compound	theory	insertion barrier [kJ/mol]	reaction energy [kJ/mol]	singlet-triplet gap of the attacker [kJ/mol]
SiH(OH) insertion into H₃Si-SnH₃	OrbMol (a learned potential, on PBE0 structures)	31.93	-154.43	178.46
CFI insertion into H₃C-GeH₃	CCSD(T) (Psi4, jul-cc-pV(D+d)Z)	90.01	-274.94	111.63
SiH(OH) insertion into H₃Si-SiH₃	CCSD(T) at the basis limit	36.83	-165.06	169.08
the insertion of SiCl2 into H3Si-SnH3	HSE06 (PySCF)	54.95	-137.66	201.92